crystal	space group	system	functional	remark	result
Sn–O bond cleavage in the tin silicate cluster model SnF3–OSi(OH)3 by HF with H3O⁺ in aqueous solution	-	route starting with metal binding of the new group, in 1 M pre-associated etchant with 3 extra explicit solvent waters	ωB97M-V/C-PCM//B3LYP-D4	this method missed its lab check; includes the metal's uptake of water; the metal may hold too few waters; forms with a further bridge, which can be much lower, were left out	free energy of the pre-reaction complex with respect to the isolated reactants at 25 °C -83.4 kJ mol⁻¹; free energy of TS1 (Sn–F formation with H transfer) relative to the isolated reactants at 25 °C -53.5 kJ mol⁻¹; free-energy difference at 25 °C (first intermediate, with the bond intact and a non-water entering group attached to the metal, minus separated reactants) -97.7 kJ mol⁻¹; free energy of intermediate 2, with the bond unbroken and a new non-aqua ligand on the metal centre, relative to the isolated reactants at 25 °C -86.4 kJ mol⁻¹; free energy at 25 °C of the third activated complex (cleavage of the Sn-O bond) with the separated reactants taken as zero -69.4 kJ mol⁻¹; product-complex free energy at 25 °C, referenced to the free reactants -101.3 kJ mol⁻¹
zinc-blende GaP	F-43m	O on P's site next to Te on P's site, charge +1, spin 1/2, about C1 symmetry, nucleus: Ga with 4 P at 2.36 Å, 3.87 Å from the atom with the most spin, the higher in isotropic coupling's size of 2 such	PBEsol on HSE06 geometries	this charge is never the stable one; the isotropic part lacks core polarization	A_iso(⁶⁹Ga) 103 MHz; dipolar hyperfine coupling T(⁶⁹Ga) (A∥ = A_iso + 2T) 4.27 MHz
ferroelectric orthorhombic hafnia	-	point defect La_Hf, charge 0, spin 1/2, about C1 symmetry, nucleus: O with 3 Hf at 2.11 to 2.24 Å and 1 La at 2.43 Å, 4.66 Å from the atom with the most spin	HSE06	a lower, rearranged state exists; the electron may be partly the host's own	l = 1 component of the spin population in the atom's PAW sphere 0.015 electrons
hafnium mononitride (HfN)	#225	Nb impurity, rich limits from the elemental reference phases or the onset of spontaneous vacancy formation, neglecting secondary compound phases	PBEsol on r2SCAN geometries	not checked against measurements	Q_int (equilibrium, Hf-rich, from the most stable site) 11.80 eV; Q_int (equilibrium, N-rich, from the most stable site) 13.70 eV
molybdenum (Mo)	#229	interstitial-substitutional N-S pair (S on the Mo site), supercell: 108 sites, separation: 3.66 Å, shared host neighbors: none, Mo neighbors of N: 4	r²SCAN	not checked against measurements; the interaction reaches far, so further shells and periodic images may matter	binding energy (positive for attraction) 0.277 eV
aqueous Zr(OH)F2-OZr(OH)3 + OH⁻ reaction (Zr–O cleavage, ZrO2 cluster model)	-	3 extra explicit H2O, [etchant] = 1 M, hydrolysis pathway	ωB97M-V/SMD//B3LYP-D4	this method missed its lab check; the metal has fewer neighbors than in many solids, so may react far more easily than its film; the metal may hold too few waters; ωB97M-V's barriers on metals are below measured ones; forms with a further bridge, which can be much lower, were left out	ΔG‡ at 25 °C (maximum rise in G from the reactants or any prior minimum) 62.4 kJ mol⁻¹; log10 of the Eyring rate constant per bond (s⁻¹) at 25 °C and 1 M etchant 1.9
bare Rh(111)	-	band of the symmetric Mo-O stretch of O bonded to Mo and Rh (one mode per cell) at the reacting site after the step MoO2Cl2 → MoO2Cl* + Cl*, 1.0 nm² cell	r2SCAN+rVV10	such values missed their lab check in r2SCAN+rVV10; the product may have lower forms	ω_harm 822 cm^-1
zircon-type ZrSiO4	-	Mn interstitial migration, path: the lowest for long-range travel along one line, charge 0	GGA-PBEsol	not a true saddle in this method; the supercell may bias an open shell's anisotropy; an unconfirmed saddle; not checked against measurements	minimum eigenvalue of ΔPij = Pij(saddle) − ⟨Pij(ground state)⟩, averaged over orientations, P being the elastic dipole tensor (positive for expansion) -4.0 eV; middle eigenvalue of ΔP = P_saddle − ⟨P_ground state⟩, with ⟨ ⟩ the average over orientations (positive for lattice expansion) 0.5 eV; largest eigenvalue of ΔPij = Pij(saddle) − ⟨Pij(ground state)⟩ averaged over orientations (positive for lattice expansion) 2.0 eV
O_i near the a-Hf0.5Zr0.5O2/a-SiO2 interface	-	in a-Hf0.5Zr0.5O2 4.0 Å from interface 1, nearest neighbours 3 Hf + 1 O when q = +2, 1 Hf + 1 Si when q = -2	HSE06	one site in one model; the glass itself may hold the carrier; includes a wider rearrangement of the stack; the defect moves or rebonds away from this site; not converged with the cell's size; this method missed its lab check; includes rebonding	mass-weighted distortion ΔQ (+2/0) 18.7 amu^½ Å
amorphous SiO2 surface with OH at an areal density of 4.1 nm⁻²	-	F atom (bonded to Ta; F-Ta 1.84 Å) of intact adsorbed TaF5, adsorbed at an areal density of 0.69/nm²	PBEsol ΔSCF on r2SCAN+rVV10 geometries	not checked against measurements; one small patch, and a learned potential made the glass; the surface is metastable, as it has a lower form	F 1s core-electron binding-energy shift relative to molecular TaF5 in the gas phase, F bound to Ta, mean over 5 atoms -1.07 eV
an O dangling bond (backed by two Hf) near the interface of amorphous HfO2 on monolayer MoS2	-	1.4 Å into the amorphous HfO2 from interface 2, total charge 0, reaction: O-H + H′2 → O-H′ + HH′	RPBE	one path at one site in one model; not checked against measurements	forward activation energy 1.22 eV; barrier height for the reverse reaction 1.27 eV; total-energy change from initial to final state -0.05 eV
Si(OCH3)4 + HI → SiI(OCH3)3 + CH3OH (gas-phase protonolysis)	-	-	ωB97X-D3(BJ)	-	r(Si–O) of the reacting bond in the first reactant 1.63 Å; BO_Mayer(Si–O) of the reacting bond in reactant 1 1.21; Hirshfeld charge q_Si in reactant 1 0.55 e; second reactant's reacting H–I bond length 1.61 Å; H–I Mayer bond order in the second reactant (reacting bond) 0.99